Simulation summary

Crystal & Space group & Case & Method & Average lattice thermal conductivity at 300 K from the Boltzmann transport equation with a machine-learned potential [W m-1 K-1] & Lattice thermal conductivity along the most conductive direction at 300 K from the Boltzmann transport equation with a machine-learned potential [W m-1 K-1] & MLIP-BTE phonon thermal conductivity at 300 K, minimised over all directions [W m-1 K-1] & Lattice thermal conductivity anisotropy ratio κ_max/κ_min at 300 K (BTE, machine-learned potential) & Direction-averaged LTC in the isotopically pure limit at 300 K (MLP-based phonon BTE) [W m-1 K-1] & avg. phonon linewidth/frequency (300 K, BTE, ML potential) [%] \\
\hline
CaMgSn2As4 & I-4 & temperature: 300 & Boltzmann equation in PET-MAD, on a structure that the potential relaxed and DFT didn't & 2.33 & 2.54 & 1.91 & 1.33 & 2.35 & 2.10 \\
orthorhombic Ga4GeO7 & No. 31 & temperature: 300 & Boltzmann equation in PET-MAD, on a structure that the potential relaxed and DFT didn't & 3.22 & 3.46 & 2.83 & 1.22 & 3.23 & 1.88 \\